At the PBEsol on HSE06 geometries level, Au on Si's site in 3C-SiC (F-43m) (3C polytype, charge -1, spin 1, about C3v symmetry, nucleus: C with 3 Si at 1.81 to 1.82 Å and 1 Au at 2.11 Å, 2.11 Å from the atom with the most spin) (remark: the ground state is unsure) shows a carbon-13 contact hyperfine coupling of -1.65 MHz, a ¹³C anisotropic hyperfine parameter b (A∥ = a + 2b) of -0.64 MHz and a Voronoi spin population of the atom of 0.054 electrons.
According to DD-PBE0 on HSE06 geometries, Al on C's site next to S on C's site in C (Fd-3m) (charge 0, spin 1/2, about Cs symmetry, nucleus: C with 4 C at 1.52 to 1.57 Å, 2.48 Å from the atom with the most spin, mean of 2 alike) has a carbon-13 contact hyperfine coupling of 32.7 MHz, a ¹³C anisotropic hyperfine parameter b (A∥ = a + 2b) of 0.94 MHz and a Voronoi spin population of the atom of 0.013 electrons.